Ag2Ba2Te3 (No. 12) was studied in r2SCAN+rVV10, where its energy of formation equals -1.22 eV/atom.

O9Pb3Ta2Zn (No. 8) was studied in HSE06, on the structure from r2SCAN, of the electrons alone, at long wavelengths, where its birefringence in HSE06 equals 0.052 and its refractive index in HSE06 equals 2.301.

Within r2SCAN+rVV10, Ag2HgSeSiTe3 (No. 1) is found to have a calculated band gap of 1.15 eV.

Within DFT (r2SCAN), MnRhSb6 (No. 12) is found to have a volume of 26.1 Å³/atom.

Ca2CoO6Ta (No. 11) was studied in harmonic phonons (r2SCAN, with PBEsol+U's Born charges), where its lowest optical phonon at Γ (negative if imaginary) by r2SCAN equals -124 cm⁻¹, its highest phonon at Γ without the LO shift by r2SCAN equals 881 cm⁻¹, its lowest phonon among the waves that double the cell (negative if imaginary) by r2SCAN equals -122 cm⁻¹, its most imaginary phonon (negative, or 0 if there is none) by r2SCAN equals -124 cm⁻¹ and its top of the phonon spectrum by r2SCAN equals 881 cm⁻¹.

Within DFT (r2SCAN), manganese aluminum oxide (No. 74) is found to have a net moment of 0.00 μB/atom.

Within DFT (r2SCAN), AuCa4 (No. 12) is found to have a shear modulus of 10 GPa and a Young's modulus of 26 GPa.

MgZn4S5 (I-4) was studied in DFT (r2SCAN), where its net moment equals 0.00 μB/atom.

Within r2SCAN+D4, gamma-gallium(II) selenide (No. 160) is found to have a lattice thermal conductivity in its best direction at 300 K by the Boltzmann equation in r2SCAN of 26.63 W/(m K).

wurtzite MgS (P63mc) was studied in DFT (r2SCAN), where its net moment equals 0.00 μB/atom.

Within phonons alone in PBEsol, with the spins held in order, at 300 K, MgMnPd6 (I4mm) is found to have a phonon-limited resistivity at 300 K of 18.67 μΩ cm.

Within r2SCAN+rVV10, the (001) facet of MoNbS4 (No. 6) is found to have a surface energy of 0.21 J/m2.

Within phonons alone in PBEsol, with the spins held in order, at 300 K, Fe3Ni4H (I4/mmm) is found to have a phonon-limited mean free path of electrons at 300 K of 43.13 nm and a phonon-limited resistivity at 300 K of 3.81 μΩ cm.

Hg2O4Pb (No. 55) was studied in hybrid DFT (HSE06), where its calculated least direct gap equals 0.31 eV and its calculated band gap with spin-orbit coupling equals 0.34 eV.

Within DFT (r2SCAN), AlCr8Ta3 (No. 156) is found to have a net moment of 0.00 μB/atom.

zinc-blende GaAs (F-43m) was studied in DFT (r2SCAN), where its hydrostatic piezoelectric coefficient equals 0.0 pC/N, its largest piezoelectric shear coefficient equals 4.0 pC/N, its largest coupling of a shear thickness vibration equals 0.8 % and its sensing figure of a clamped film equals 2.01 GV/m.

Within DFT (r2SCAN), BaGaPtSn2 (No. 107) is found to have an energy of formation of -0.74 eV/atom.

NiSeO4 (Cmcm) was studied in r2SCAN+U with the gap of HSE06, with independent particles, where its film's extinction coefficient k at 193 nm equals 0.58 and its film's refractive index n at 193 nm equals 2.28.

PbSb2Te4 (No. 166) was studied in r2SCAN+rVV10, where its density equals 6.87 g/cm³, its energy above competing phases equals 7 meV/atom and its cohesive energy equals 2.90 eV/atom.

BiO3Zn (No. 146) was studied in r2SCAN+rVV10, where its net moment equals 0.00 μB/atom.

AuHgMg4 (No. 26) was studied in DFT (r2SCAN), where its bulk modulus equals 59 GPa.

Within Boltzmann equation in r2SCAN, Al2CN2Ti5 (No. 160) (temperature: 300) is found to have a mean width of the phonons, as a share of their frequency, at 300 K by the Boltzmann equation in r2SCAN of 0.40 % and a share of the lattice thermal conductivity that is tunnelling between modes at 300 K by the Boltzmann equation in r2SCAN of 0.36 %.

C2TaW2 (No. 166) was studied in the Boltzmann equation for a metal (r2SCAN, scaled by Ziman's formula, with PBEsol's spin-orbit correction), where its phonon-limited resistivity at 77 K by Ziman's formula in r2SCAN, with any correction for spin-orbit coupling equals 4.12 μΩ cm.

Within DFT (r2SCAN), SeY2 (No. 63) is found to have a shear modulus of 38 GPa and a Young's modulus of 95 GPa.